Calculated properties

| compound | space group | system | theory | remark | result |
|---|---|---|---|---|---|
| amorphous InZnO_x (In/Zn = 2/1) | - | O atom (bonded to 3 In and 1 Zn; 2.00 Å from the defect) at an O vacancy (charge +2; the missing O was bonded to 3 In and 1 Zn; nearest metals In at 2.1 Å, In at 2.2 Å, Zn at 2.3 Å, In at 2.7 Å and Zn at 3.2 Å) | r2SCAN meta-GGA | not checked against measurements; a learned potential made the glass; includes a lasting rearrangement of the glass; without the cell's charged background, about 0.2 eV higher per unit of positive charge; with the core hole its sign may differ | initial-state O 1s binding-energy shift (relative to its element's mean in the defect-free film) 0.15 eV; initial-state O 1s binding-energy shift (relative to the same atom without the defect) 0.50 eV |
| bare NiAl(110) surface | - | intact adsorbed NH, surface coverage 1.08 nm⁻² | r2SCAN on r2SCAN+rVV10 geometries | - | work function with the adsorbate 4.48 eV |
| aqueous cleavage of the Si-O bond of SiF3-OSO2OH (a cluster model of SiO2 in sulfuric acid) by water (helped by H3PO4) | - | 3 additional explicit H₂O, etchant at 1 mol L⁻¹, associative reaction path | LC-ωPBE-D3(BJ)/SMD//B3LYP-D4 | this method missed its lab check; the change with temperature is unreliable; a lower path may exist | log10 of the Eyring rate per bond in s⁻¹ (80 °C, 1 mol/L of etchant) 7.6; log10 of the Eyring rate per bond in s⁻¹ (160 °C, 1 mol/L of etchant) 8.8 |
| Ta(CH3)3Cl2 adsorbed on N-terminated ε-TaN(10-11) | - | - | optB88-vdW//rev-vdW-DF2 | the same calculation in rev-vdW-DF2 missed its lab check on binding energies; some starts fell apart, so it may be short-lived | harmonic free energy of adsorption at 10 Pa (200 °C) -1.89 eV; harmonic free energy of adsorption at 10 Pa (300 °C) -1.56 eV; harmonic free energy of adsorption at 10 Pa (400 °C) -1.23 eV |
| ZnGaInO4 | #10 | zinc-zinc pair (Zn_Ga–Zn_Ga), Ga and Zn ordered in rows, charge -1, spin 1/2, about Cs symmetry, nucleus: Zn with 4 O at 1.96 to 2.00 Å, 2.0 Å from the atom with the most spin | PBEsol on HSE06 geometries | the isotropic part lacks core polarization | isotropic ⁶⁷Zn hyperfine coupling a -15.1 MHz; axial ⁶⁷Zn hyperfine coupling b (A∥ = a + 2b) -2.45 MHz |
| breaking of the Si–H bond in SiH3-H by aqueous HF2⁻ | - | 3 additional explicit H₂O, etchant at 1 mol L⁻¹, associative reaction path | ωB97M-V/SMD//B3LYP-D4 | this method missed its lab check; the change with temperature is unreliable | Gibbs energy barrier at 80 °C (largest rise from the reactants or any minimum reached first) 76.6 kJ/mol; log10 of the Eyring rate per bond in s⁻¹ (80 °C, 1 mol/L of etchant) 1.5 |
| 4H-SiC | P63mc | C on Si's site next to Ti on Si's site, 4H polytype, charge 0, C1 symmetry, local vibrational mode: the 4th highest of 5 found about its light atoms, mostly of atoms other than the defect's C, in a phonon gap | r2SCAN meta-GGA | its lab check passed, but had no case like this; the defect has a further local mode, which wasn't calculated | harmonic wavenumber 683 cm-1; harmonic wavenumber (¹³C in place of ¹²C at the defect's C) 682 cm-1; harmonic wavenumber (¹³C in place of ¹²C at a C 1.63 Å from the defect's C) 672 cm-1 |
| Σ5 (210)[001] symmetric tilt grain boundary in diamond-cubic C | - | - | HSE06 hybrid DFT | from thin grains and few k-points, so it can be tenths of an eV off | calculated band gap 5.14 eV; highest occupied level relative to the bulk valence band maximum -0.16 eV; lowest empty level relative to the bulk conduction band minimum -0.38 eV |
| elementary step CHCHC(CHC)CHCH* + O* → CHCHC(CHC)CHC* + OH* on Co(0001) | - | - | RPBE//rev-vdW-DF2 | - | activation barrier from the separately adsorbed reactants 1.30 eV |
| NH2/H-terminated AlN(10-10) (one NH2 on each surface Al, one H on each surface N) | - | band of the symmetric N-H stretch of weakly hydrogen-bonded NH2 bonded to Al and Hf (one mode per cell) at the reacting site after the step N-H* + Hf(NEtMe)4 → N-Hf(NEtMe)3* + HNEtMe, cell area 0.9 nm² | rev-vdW-DF2 | not checked against measurements; the product may have lower forms | infrared intensity (per cell, field normal to the surface) 0.8 km/mol |
| clean (111) facet of Cu | - | tetrakis(dimethylamido)titanium adsorbed, 0.88 nm² slab cell, gas phase at 10 Pa | transition-state theory on r2SCAN+rVV10 | crowded by its periodic images | log10 of the equilibrium fractional coverage by the intact molecule, ignoring reactions (250 °C) -3.5 |
| amorphous Al2O3 on monolayer MoS2 | - | mean line of the regular S atoms inside the monolayer MoS2 in a stack | HSE06 ΔSCF on HSE06+D3(BJ) geometries | one small model of the interface | core-level S 2p3/2 binding energy (from the valence band maximum of monolayer MoS2, calibrated to one measured line) 160.82 eV |